compound	case	functional	remark	result
Nb- and N-doped o-HfO2 (Pca2₁), Nb on 6.25% of cation sites and N on 3.12% of anion sites	fully relaxed, one Hf30Nb2O62N2 SQS, lowest unconstrained polarization switching pathway found for 32 f.u.	r²SCAN	not checked against measurements	switching barrier 66.9 meV per formula unit
polar orthorhombic ZrO2 (space group 29) with a cation-site Ce fraction of 6.25%	(111) layer under equibiaxial strain of -3%, one Zr30Ce2O64 special quasi-random cell, domain-wall-free switching through Pbcm with oxygen displaced across the cation layers	r²SCAN	not checked against measurements	switching barrier 117.4 meV per formula unit; energy of the reversed state relative to the start, with the dopants left in place 8.3 meV per formula unit; spontaneous polarization (half the charge switched along c) 67.4 μC/cm²
wurtzite AlN with Ca on 8.33% of the cation sites and Si on 8.33% of the cation sites	(0001) film at -2% biaxial strain, one quasi-random Al40Ca4Si4N48 cell, uniform polarization reversal through the layered hexagonal structure	r²SCAN	not checked against measurements	switching barrier 629.9 meV per formula unit; energy of the reversed state relative to the start, with the dopants left in place 1.3 meV per formula unit; spontaneous polarization (half the charge switched along c) 141.9 μC/cm²
HfO2 in the polar orthorhombic Pca2_1 phase	(101) film, in-plane biaxial strain +2%, best (lowest) unconstrained path found for reversing P in 32 f.u.	HSE06 on r2SCAN+rVV10 geometries	not checked against measurements	switching barrier 57.0 meV per formula unit
w-AlN	(0001) film, -3% biaxial strain, homogeneous polarization switching via the h-BN-like structure	PBEsol	not checked against measurements	switching barrier 664.0 meV per formula unit
polar orthorhombic HfO2 (space group 29) with a cation-site Ti fraction of 6.25%	stress-free, one Hf30Ti2O64 SQS, homogeneous ferroelectric reversal, oxygen shifting across the cation planes via the Pbcm phase	LDA	not checked against measurements	switching barrier 149.2 meV per formula unit; energy of the reversed state relative to the start, with the dopants left in place 0.1 meV per formula unit; spontaneous polarization (half the charge switched along c) 67.5 μC/cm²
wurtzite Al0.75Sc0.25N doped with Zr (6.25% of cation sites), charge-compensated by cation vacancies (2.08% of cation sites)	fully relaxed, one Al32Sc12Zr3N48 SQS, lowest unconstrained polarization switching pathway found for 48 f.u.	PBEsol	not checked against measurements	switching barrier 46.7 meV per formula unit
polar Pca2₁ HfO2 with cation-site fractions of 3.12% Y and 3.12% Nb	zero external stress, one special quasi-random Hf30YNbO64 cell, domain-wall-free switching with interchange of the spacer and polar layers	HSE06 on r2SCAN+rVV10 geometries	not checked against measurements; may be too low, as this method's own top may lie elsewhere; another path to the same state is lower	switching barrier 41.7 meV per formula unit
wz-AlN with In on 25% of all cation sites, ordered into alternate cation layers along c	zero stress, Al36In12N48 supercell, lowest-energy unconstrained polarization switching path found for 48 formula units	r2SCAN+rVV10	not checked against measurements	switching barrier 104.3 meV per formula unit
Y-doped wurtzite Al0.67Sc0.33N with Y on 8.33% of cation sites	(0001) layer under equibiaxial strain of +2%, one Al28Sc16Y4N48 special quasi-random cell, domain-wall-free polarity inversion through the h-BN-like layered structure	r²SCAN	not checked against measurements	switching barrier 128.3 meV per formula unit; energy of the reversed state relative to the start, with the dopants left in place 2.9 meV per formula unit
polar orthorhombic (Pca21) Hf0.5Zr0.5O2 with La on 6.25% of the cation sites and compensating vacancies on 1.56% of the O sites	(111) film at +1% biaxial strain, one quasi-random Hf15Zr15La2O63 cell, uniform polarization reversal with oxygen crossing the cation planes, through Pbcm	r2SCAN+rVV10	not checked against measurements	switching barrier 141.4 meV per formula unit; energy of the reversed state relative to the start, with the dopants left in place 2.8 meV per formula unit; spontaneous polarization (half the charge switched along c) 66.8 μC/cm²; spontaneous polarization (normal to the film) 38.4 μC/cm²
polar orthorhombic HfO2 (space group 29) with a cation-site Ce fraction of 9.38%	stress-free, one Hf29Ce3O64 SQS, homogeneous ferroelectric reversal, oxygen shifting across the cation planes via the Pbcm phase	HSE06 on r2SCAN+rVV10 geometries	not checked against measurements	switching barrier 192.7 meV per formula unit